HSE06 + one-dimensional multiphonon theory predicts that P on the O site in baddeleyite-type hafnium(IV) oxide (on the O site with 3 Hf neighbours at a mean 2.08 Å, net spin 1 μB at charge 0 and 0 μB at charge -1) (remark: one charge is never the lowest (negative U); such values missed their lab check badly, and real capture can be far faster) has an electron capture cross section by direct multiphonon emission at room temperature for the defect in charge state 0 of 1.4e-20 cm², an electron capture cross section by direct multiphonon emission at 150 K for the defect in charge state 0 of 2.1e-21 cm², an electron capture cross section by direct multiphonon emission at 450 K for the defect in charge state 0 of 9.8e-20 cm², a direct multiphonon rate coefficient for electron capture at room temperature into the defect with initial charge q = 0 of 1.3e-13 cm³/s and an activation energy of the electron capture cross-section near 300 K, charge state 0 of 0.11 eV.